Crystal & Symmetry & System & Theory & Remark & Interaction energy of the pair (negative for attraction) [eV] \\
\hline
SnTi₁₇ & Pmmm & middle one of the dopant pairs & LDA & doubtful: it includes the strain energy of another functional's geometry & -0.002 \\
Sn₅Au₃Ni₃La₃Sb & P2 & two widely spaced dopants & PET-OMat-S (machine-learned potential) & - & 0.007 \\
SnAl₈Sr₉Si₁₈ & P1 & middle one of the dopant pairs & HSE06 & doubtful: it includes the strain energy of another functional's geometry & 0.154 \\
Ni₇SiAl₈ & Cmmm & middle one of the dopant pairs & LDA & doubtful: it includes the strain energy of another functional's geometry & 0.308 \\
Nb3Mo9S6As2Se16 & P31m & close pair & r²SCAN & doubtful: it includes the strain energy of another functional's geometry & -0.074 \\
Nb₇B₆S & C2 & middle one of the dopant pairs & PBEsol & doubtful & 0.355 \\
Sc8S4AsSe7 & C2 & far pair & HSE06 & doubtful: it includes the strain energy of another functional's geometry & -0.239 \\
Mo₁₅Sr & R-3m & near configuration & r2SCAN+D3(BJ)-ATM & doubtful & -0.711 \\